First-principles data

tetragonal Ag3In (I4/mmm) (-0.8% [001] uniaxial strain) was studied in r²SCAN, where its density of states within about 0.2 eV of the Fermi level equals 0.273 states/eV per atom, its mean Fermi velocity equals 13.66 10⁵ m/s, its energy relative to the unstrained cell equals 0.118 meV/atom and its uniaxial stress, positive in tension equals -0.328 GPa.
dreyerite (bismuth vanadate) (+2.25% uniaxial deformation along [001], cell otherwise fixed) was studied in HSE06, where its mean distance to the nearest neighbour equals 1.826 Å, its shortest distance from V to its first shell of neighbours equals 1.711 Å and its longest distance from V to its first shell of neighbours equals 1.711 Å.
In4AlP4As (R3m) was studied in MACE-MPA-0 (machine-learned potential), where its energy of formation equals -0.3 eV per atom.
hexagonal Zr3Ir2RhGa3 (P-62m) was studied in PET-MAD-S 1.6 (machine-learned potential) (remark: doubtful: it relaxed to a cell whose proportions differ from the given one's by over 8%), where its energy of formation equals -0.9 eV per atom.